{"compound": "bare C54-phase TiSi2(001)", "system": "surface Ti atom (bonded to 8 Si, and to Cl of the adsorbate; 0.1 Å above the adsorbate-free surface's top heavy atom; one of 2 alike) beside intact adsorbed MoOCl4, surface concentration Γ = 0.64 nm⁻²", "method": "RPBE ΔSCF on r²SCAN+rVV10 geometries", "remark": "its lab check passed, but had no case like this; the thin slab distorts; the surface is metastable, as it has a lower form; partly dissociated, with a bond stretched by over 18%; at best metastable, as a reacted form is lower", "ΔE_B(Ti 2p3/2) relative to the substrate line [eV]": 0.58}
{"compound": "NH-terminated TiN(111) (1 ML of NH on the sites of the next N layer)", "system": "Ti atom (in I3Ti; bonded to 3 I, and to 3 N of the surface) of the adsorbed product of the step N-H* + TiI4 → N-TiI3* + HI, surface concentration Γ = 1.08 nm⁻²", "method": "r²SCAN ΔSCF on r²SCAN+rVV10 geometries", "remark": "not checked against measurements; an idealized termination; the product may have lower forms; less sure for a transition metal in a compound", "core-level Ti 2p3/2 binding-energy shift (relative to Ti bonded to 4 I in gaseous titanium tetraiodide, after adding the adsorbate-free surface's work function) [eV]": -5.23, "initial-state part of the Ti 2p3/2 shift (relative to Ti bonded to 4 I in gaseous titanium tetraiodide, after adding the adsorbate-free surface's work function) [eV]": -2.71, "final-state (screening) part of the Ti 2p3/2 shift (relative to Ti bonded to 4 I in gaseous titanium tetraiodide, after adding the adsorbate-free surface's work function) [eV]": -2.52}
{"compound": "hydroxylated anatase TiO2(001), with 4.7 terminal OH per nm²", "system": "Ti atom (in C8H19O3Ti; bonded to 3 O, and to 2 O of the surface) of the adsorbed product of the step O-Ti(OtBu)3* + H2O → O-Ti(OH)(OtBu)2* + tBuOH (earlier: Ti(OtBu)4 binds at O-H and loses OtBu as tBuOH), coverage 0.78 per nm²", "method": "r²SCAN ΔSCF on r²SCAN+rVV10 geometries", "remark": "its lab check passed, but had no case like this; the real surface's full reconstruction is left out; the product may have lower forms; less sure for a transition metal in a compound", "ΔE_B(Ti 2p3/2) relative to the substrate line [eV]": -0.59, "initial-state Ti 2p3/2 chemical shift referenced to the substrate signal [eV]": -0.99, "screening component of the substrate-referenced titanium 2p3/2 binding-energy shift [eV]": 0.40}